DFT results

Within MACE-MPA-0+D3(BJ) (machine-learned potential), K2Li2SnTe4 (Fmm2) ((001) biaxial strain, ε = +2.4%) is found to have an atomic volume of 32.0 Å³/atom.
Within r2SCAN+rVV10, Pb3Ta2O8 (R-3m) is found to have an atomic volume of 15.9 Å³/atom.
Within r2SCAN+rVV10, BiSb3STe5 (Pm) is found to have an atomic volume of 32.1 Å³/atom.
NbSn (P213) was studied in HISS, where its atomic volume equals 19.7 Å³/atom.